Calculated properties

the reaction Ir(EtCp)(cod)* + H* → Ir(cod)* + EtCpH* on Ir(111), EtCpH: 1-ethylcyclopentadiene, cod: 1,5-cyclooctadiene by RPBE//rev-vdW-DF2 (remark: this method puts whole depositions too far uphill) => surface reaction energy ΔE, each adsorbate in its own cell -1.40 eV
surface decomposition of SiClF2* to SiClF* + F* on the Si termination of TiSi2(111) in the C54 phase by optB88-vdW//rev-vdW-DF2 (remark: not checked against measurements) => surface reaction energy ΔE, each adsorbate in its own cell 0.43 eV
a-SiO2 with Si-CH3 species at an areal density of 4.1 nm⁻², etch step (*O)3Si(CH3) + HF(g) + HF(g) → (*O)2SiF(CH3) + *OH + HF(g) (HF breaking the Si-O back bond, with a second HF as the proton's relay), at the Si atom initially coordinated to three O at 1.61, 1.64 and 1.66 Å and one C at 1.84 Å, breaking the 1.66 Å bond, 1.45 nm² supercell by HSE06-D3(BJ)//r²SCAN+rVV10 (remark: not checked against measurements; may include the release of crowding strain; one patch of a glass that a learned potential made; one site of one small amorphous model) => net energy change from isolated reactants to isolated products -1.58 eV, adsorbed product complex energy with respect to the isolated reactants -1.92 eV
BHBr2(ads) → BBr2(ads) + H(ads) on the Mo(321) surface by r²SCAN+rVV10//rev-vdW-DF2 (remark: not checked against measurements) => surface reaction energy ΔE, each adsorbate in its own cell 0.09 eV
the reaction CNH* → NH* + C* on Cu(111) by optB88-vdW//rev-vdW-DF2 (remark: not checked against measurements) => surface reaction energy ΔE, each adsorbate in its own cell 1.94 eV
clean InAs(110) surface, reaction Te (adatom) + As (top layer) → Te (top layer) + As (adatom) (an adatom's exchange into the top layer), lateral cell area of 1.57 nm² by RPBE//r²SCAN+rVV10 (remark: not checked against measurements) => reaction energy ΔE 0.27 eV, reaction energy to the product at the most stable site found 0.21 eV
the reaction Rh(CH2CHCH2)(CO)2* → Rh(CH2CHCH2)(CO)* + CO* on Al/Rh-terminated RhAl(110) by optB88-vdW//rev-vdW-DF2 (remark: this method puts whole depositions too far uphill) => surface reaction energy ΔE, each adsorbate in its own cell -0.42 eV
Pt(111) with a terrace Cl coverage of 3.7 nm⁻², etch step *PtCl2 + *Cl → PtCl3(g) (the Pt is an adatom, and takes Cl from the terrace), A = 1.07 nm² per surface cell by RPBE//r²SCAN+rVV10 (remark: not checked against measurements; its electronic state is in doubt) => reaction energy excluding product desorption -0.45 eV, ΔE_reaction (product adsorbed, most stable form found) -0.53 eV
surface reaction RuO3(OH)(ads) + H(ads) → RuO3(ads) + H2O(ads) on Ru(0001) by rev-vdW-DF2 (remark: this method puts whole depositions too far uphill) => surface reaction energy ΔE, each adsorbate in its own cell 0.14 eV
otherwise clean Si(001)-2×1 with one Ga atom as the first atom's dimer partner, reaction Cl* + H* → HCl(g) (recombinative desorption) at neighbouring atoms of two dimers in one row (Si-Cl and Si-H), lateral cell area of 2.36 nm² by RPBE//r²SCAN+rVV10 (remark: not checked against measurements) => ΔE to the non-interacting products (reaction energy) 2.30 eV, surface reaction energy excluding product desorption 2.25 eV, desorption energy of the gas-phase product 0.05 eV
SiH2I* → SiHI* + H* on the Si-terminated (10-11) surface of hexagonal MoSi2 by rev-vdW-DF2 (remark: not checked against measurements; the surface itself rearranges) => surface reaction energy ΔE, each adsorbate in its own cell -0.55 eV
reaction Hf(N(CH3)2)(Cp)* → Hf(Cp)* + N(CH3)2* on Si-terminated HfSi(210) (axes b < c < a) by rev-vdW-DF2 (remark: this method puts whole depositions too far uphill) => surface reaction energy ΔE, each adsorbate in its own cell 1.02 eV
surface dissociation step CCCC(ad) → 2 C2(ad) on NiSi(111), Ni/Si termination by optB88-vdW//rev-vdW-DF2 (remark: not checked against measurements) => surface reaction energy ΔE, each adsorbate in its own cell -0.18 eV
amorphous HfO2 with 6.7 OH per nm², reaction O-H* + Hf(MeCp)2Me(OMe) → O-Hf(MeCp)2Me* + MeOH (Hf(MeCp)2Me(OMe) = methoxo(methyl)bis(methylcyclopentadienyl)hafnium), 1.19 nm² cell by HSE06-D3(BJ)//r²SCAN+rVV10 (remark: not checked against measurements; one patch of a glass that a learned potential made) => E(adsorbed products) − E(separated reactants) -0.99 eV, E(separated products) − E(separated reactants) -0.33 eV, net reaction energy with reactants and products at infinite separation and the surface annealed -0.93 eV, E_des of the gaseous product 0.67 eV
NH2/OH/NH-terminated a-Si2N2O (1.7, 3.4 and 3.4 groups/nm², respectively), etch step (*NH)(*O)SiF2 + HF(g) + H2O(g) → (*O)SiF3···*NH2 + H2O(g) (HF adding across the Si-N back bond, with H2O as the proton's relay; once the site has reacted with 1 HF), Si site with initial bond lengths Si–F 1.58 and 1.60 Å, Si–O 1.62 Å, Si–N 1.68 Å, 1.18 nm² cell by rev-vdW-DF2//r²SCAN+rVV10 (remark: not checked against measurements; its edge-sharing tetrahedra may be unusually reactive; one patch of a glass that a learned potential made; one site of one small amorphous model; other bonds change too; the surface is metastable, as it has a lower form) => net energy change from isolated reactants to isolated products -0.76 eV, adsorbed product complex energy with respect to the isolated reactants -1.34 eV, desorption energy E_des of the volatile product 0.58 eV
a-Al2O3 slab with 7.2 surface OH per nm², reaction SiMe3(NMe2) → SiMe3* + NMe2* (SiMe3(NMe2) = (dimethylamino)trimethylsilane), slab cell with a surface area of 1.11 nm² by rev-vdW-DF2//r²SCAN+rVV10 (remark: not checked against measurements; one patch of a glass that a learned potential made; the slab has a lower form) => E(adsorbed products) − E(separated reactants) 0.08 eV
NH2/NH-terminated amorphous Si3N4 (4.3 NH2/nm², 4.3 NH/nm²), reaction N-H* + Ru(EtCp)2 → N-Ru(EtCp)* + EtCpH (Ru(EtCp)2 = bis(ethylcyclopentadienyl)ruthenium), slab cell with a surface area of 1.16 nm² by HSE06-D3(BJ)//r²SCAN+rVV10 (remark: not checked against measurements; its edge-sharing tetrahedra may be unusually reactive; one patch of a glass that a learned potential made; the slab has a lower form) => E(adsorbed products) − E(separated reactants) 1.16 eV, E(separated products) − E(separated reactants) 1.69 eV, E_des of the gaseous product 0.54 eV
elementary step CH3N(CH3)CH2CH(CH2)O* + * → CH3N(CH3)CH2CHCH2* + O* on θ-CuAl2(001) with Al termination by RPBE//rev-vdW-DF2 (remark: not checked against measurements; the surface itself rearranges) => surface reaction energy ΔE, each adsorbate in its own cell -1.19 eV
the reaction CH3CH2CHC* → CH3CHCHC* + H* on Si-terminated tetragonal WSi2(112) by rev-vdW-DF2 (remark: not checked against measurements) => surface reaction energy ΔE, each adsorbate in its own cell -0.65 eV
the reaction CH3CH(CH3)NCHCO* → CH3CH(CH3)NCH* + CO* on Ni(111) by RPBE//rev-vdW-DF2 (remark: not checked against measurements) => surface reaction energy ΔE, each adsorbate in its own cell -1.04 eV
reaction Ni(iPr-dad)* → Ni(CH3CH(CH2)NCHCHNCH(CH3)CH3)* + H* on Ni-terminated δ-Ni2Si(100) (axes b < a < c), iPr-dad: 1,4-diisopropyl-1,4-diazabutadiene by optB88-vdW//rev-vdW-DF2 (remark: this method puts whole depositions too far uphill) => surface reaction energy ΔE, each adsorbate in its own cell 0.79 eV
Ti(0001) with a terrace Br coverage of 0.8 nm⁻², etch step *TiBr2 + *Br → TiBr3(g) (the Ti is an adatom, and takes Br from the terrace), A = 1.19 nm² per surface cell by rev-vdW-DF2//r²SCAN+rVV10 (remark: not checked against measurements; its electronic state is in doubt; r2SCAN+rVV10's magnetism here may be an artefact) => ΔE_reaction (product adsorbed, most stable form found) 0.36 eV
dimerized Ge(100)-(2×1) with one terminal Ge-H bond per dimer atom, etch step (*Ge)GeF3 + HF(g) + H2O(g) → *GeH + GeF4(g) + H2O(g) (HF breaking the last Ge-Ge back bond, with H2O as the proton's relay; once the site has reacted with 2 HF), 1.28 nm² slab model by r²SCAN+rVV10 (remark: not checked against measurements; may include the relief of strain in an etched pit) => net energy change from isolated reactants to isolated products 0.47 eV, adsorbed product complex energy with respect to the isolated reactants -0.03 eV, desorption energy E_des of both gas-phase products 0.50 eV
clean TiN(100) surface, reaction [C6H6N]* + WCl5 → Cl* + [C6H6N]WCl4 at a full inhibitor layer of aniline (bound by aniline → C6H6N* + ½ H2; 4.5 per nm²), slab cell with a surface area of 1.78 nm² by optB88-vdW//r²SCAN+rVV10 (remark: not checked against measurements; in the adsorbed product the ligand only bridges to the surface) => E(adsorbed products) − E(separated reactants) -1.71 eV